DFT results

At the DFT (r2SCAN) level, Sr-åkermanite (MgSr2Si2O7) (P-421m) (at 300 K) shows a cubic force at classical thermal amplitudes (% of harmonic) of 14, a percent 4-phonon contribution to τ⁻¹ of heat-carrying phonons of 9 and a tunnelling contribution as a percentage of thermal conductivity of 17.

At the r2SCAN+rVV10 level, Sr5As2P6 (C2/m) (at 600 K) shows a cubic force at classical thermal amplitudes (% of harmonic) of 26, a percent 4-phonon contribution to τ⁻¹ of heat-carrying phonons of 14 and a tunnelling contribution as a percentage of thermal conductivity of 12.

According to DFT (r2SCAN), SnIrNb (F-43m) (at 600 K) has a cubic force at classical thermal amplitudes (% of harmonic) of 17, a percent 4-phonon contribution to τ⁻¹ of heat-carrying phonons of 8 and a tunnelling contribution as a percentage of thermal conductivity of 1.

According to DFT (r2SCAN), HgWO4 (C2/c) (at 300 K) has a cubic force at classical thermal amplitudes (% of harmonic) of 15, a percent 4-phonon contribution to τ⁻¹ of heat-carrying phonons of 15 and a tunnelling contribution as a percentage of thermal conductivity of 6.

According to DFT (r2SCAN), 2H-GaAgO2 (at 300 K) has a cubic force at classical thermal amplitudes (% of harmonic) of 17, a percent 4-phonon contribution to τ⁻¹ of heat-carrying phonons of 12 and a tunnelling contribution as a percentage of thermal conductivity of 1.

According to r2SCAN+rVV10, InMg2AgSe4 (I-42m) (at 300 K) has a cubic force at classical thermal amplitudes (% of harmonic) of 23, a percent 4-phonon contribution to τ⁻¹ of heat-carrying phonons of 29 and a tunnelling contribution as a percentage of thermal conductivity of 5.

At the DFT (r2SCAN) level, Sr2Cu2TeO6Br2 (P21/c) (at 300 K) shows a cubic force at classical thermal amplitudes (% of harmonic) of 15, a percent 4-phonon contribution to τ⁻¹ of heat-carrying phonons of 10 and a tunnelling contribution as a percentage of thermal conductivity of 20.

At the r2SCAN+rVV10 level, IrSb3S6 (P21/m) (at 600 K) shows a cubic force at classical thermal amplitudes (% of harmonic) of 23, a percent 4-phonon contribution to τ⁻¹ of heat-carrying phonons of 16 and a tunnelling contribution as a percentage of thermal conductivity of 19.

According to r2SCAN+U+rVV10, MnRa2Cl6 (P21/c) (at 300 K) has a cubic force at classical thermal amplitudes (% of harmonic) of 24, a percent 4-phonon contribution to τ⁻¹ of heat-carrying phonons of 10 and a tunnelling contribution as a percentage of thermal conductivity of 18.

According to DFT (r2SCAN), pyrochlore Lu2Ge2O7 (at 600 K) has a cubic force at classical thermal amplitudes (% of harmonic) of 17, a percent 4-phonon contribution to τ⁻¹ of heat-carrying phonons of 20 and a tunnelling contribution as a percentage of thermal conductivity of 33.

According to DFT (r2SCAN), Th3N4 (R-3m) (at 600 K) has a cubic force at classical thermal amplitudes (% of harmonic) of 17, a percent 4-phonon contribution to τ⁻¹ of heat-carrying phonons of 17 and a tunnelling contribution as a percentage of thermal conductivity of 16.

At the DFT (r2SCAN) level, La3AgGeS7 (P63) (at 600 K) shows a cubic force at classical thermal amplitudes (% of harmonic) of 25, a percent 4-phonon contribution to τ⁻¹ of heat-carrying phonons of 13 and a tunnelling contribution as a percentage of thermal conductivity of 21.

According to DFT (r2SCAN), Nb2Ca2O7 (C2/m) (at 300 K) has a cubic force at classical thermal amplitudes (% of harmonic) of 15, a percent 4-phonon contribution to τ⁻¹ of heat-carrying phonons of 12 and a tunnelling contribution as a percentage of thermal conductivity of 9.

According to DFT (r2SCAN), Mo2C (P-31m) (at 600 K) has a cubic force at classical thermal amplitudes (% of harmonic) of 20, a percent 4-phonon contribution to τ⁻¹ of heat-carrying phonons of 10 and a tunnelling contribution as a percentage of thermal conductivity of 2.

According to r2SCAN+U, CoAs2O4 (P42/m) (at 600 K) has a cubic force at classical thermal amplitudes (% of harmonic) of 22, a percent 4-phonon contribution to τ⁻¹ of heat-carrying phonons of 21 and a tunnelling contribution as a percentage of thermal conductivity of 20.

At the DFT (r2SCAN) level, fergusonite NbSmO4 (at 300 K) shows a cubic force at classical thermal amplitudes (% of harmonic) of 14, a percent 4-phonon contribution to τ⁻¹ of heat-carrying phonons of 12 and a tunnelling contribution as a percentage of thermal conductivity of 10.